Computed values

## RhMg<sub>2</sub> in Cmcm
r²SCAN+rVV10 results
remark: doubtful: it includes the strain energy of another functional's geometry
formation energy from the elements: -0.39 eV per atom

## InAg<sub>2</sub>Ca in P6<sub>3</sub>/mmc
r²SCAN results
cell length a: 4.791 angstrom
unit-cell edge length c: 9.129 angstrom
D<sub>calc</sub>: 6.782 g/cm3
mean nearest-neighbor separation: 2.929 angstrom
shortest nearest-neighbor distance: 2.879 angstrom

## Al<sub>2</sub>EuGe<sub>2</sub> in P-3m1, Al<sub>Eu</sub>[0], 30-atom cell, chemical potentials of the pure elements
r²SCAN results
remark: doubtful: it includes the strain energy of another functional's geometry
formation energy E<sub>f</sub>: 3.67 eV

## ordered Cd<sub>0.8</sub>Hg<sub>0.2</sub>Se in I-4m2, (100) slab, 6.5 Å thick
GGA-PBEsol results
calculated band gap E<sub>g</sub>: 1.21 eV

## CuSrBaAsO in Pm
MACE-MPA-0 (machine-learned potential) results
formation energy from the elements: -1.46 eV per atom

## CoGe in R-3m
GGA-PBEsol results
mean atomic volume: 12.0 A^3/atom

## ZnFr<sub>4</sub>P<sub>2</sub> in R-3m, v<sub>Zn</sub>[0], supercell of 28 atoms
r²SCAN results
remark: doubtful: differences from other cells or methods may come from unequal k-meshes, smearings or other settings
largest local spin magnetic moment μ<sub>spin</sub>: 0.750 Bohr magnetons

## RuRh2 in I4/mmm
r²SCAN results
formation energy from the elements: 0.00 eV per atom

## ZrSnS4, neutral Zr vacancy in a sheet, 36-atom cell, from the pure elements
r²SCAN results
formation energy E<sub>f</sub>: 7.33 eV

## Zn<sub>5</sub>MgSeTe<sub>5</sub> in P3m1, Au<sub>Mg</sub>, 1 in every 4 substituted
r²SCAN results
calculated largest eigenvalue gap in the neighborhood of the Fermi level: 1.736 eV
calculated energy of the lowest unoccupied state relative to the highest occupied state: 0.000 eV

## Fe2ZnAl in P4/mmm, neutral Zn-on-Al antisite, 32-atom cell, from the pure elements
r²SCAN results
formation energy E<sub>f</sub>: 0.38 eV

## IrMgNaH<sub>6</sub> in F-43m, v<sub>H</sub>[0], supercell of 36 atoms
HSE06 results
calculated largest eigenvalue gap in the neighborhood of the Fermi level: 1.430 eV
calculated energy of the lowest unoccupied state relative to the highest occupied state: 1.079 eV
net magnetic moment of the simulation cell (spin only): 1 Bohr magnetons
largest local spin magnetic moment μ<sub>spin</sub>: 0.357 Bohr magnetons

## ordered SnS<sub>0.2</sub>Se<sub>0.8</sub> in C2/m
r²SCAN results
formation energy from the elements: -0.40 eV per atom

## K2CuCoH6, (11-20) film, about 11 Å thick (on the ordered crystal's own axes)
r²SCAN results
calculated lowest direct bandgap: 1.157 eV

## LaCrOSe2 in C2/m, (010) surface, 5.8 Å film
r²SCAN results
ionization potential: 3.48 eV

## TiTaAl in P63/mmc, (10-10) surface, 15.8 Å film
HSE12 results
calculated band gap E<sub>g</sub>: 0.00 eV